| crystal | symmetry | theory | ρ_calc [g/cc] | energy relative to the most stable decomposition products [meV atom⁻¹] | E_coh per atom [eV/atom] |
|---|---|---|---|---|---|
| rhombohedral HfNF | R3̄m | r²SCAN+rVV10 | 10.26 | 38 | 6.98 |